We ran HSE06@PBE on β-Si3N4 (P63/m) (-2% biaxial strain in the (10-10) plane) and found that its calculated band gap is 5.96 eV. In the lab, unstrained Si3N4 (amorphous) shows a band gap of 5.0 eV (stoichiometric).
When GaAlN2 (P3m1) (+2% uniaxial strain along [11-20], other dimensions held) is calculated with hybrid DFT (HSE06), the calculated band gap is 4.03 eV.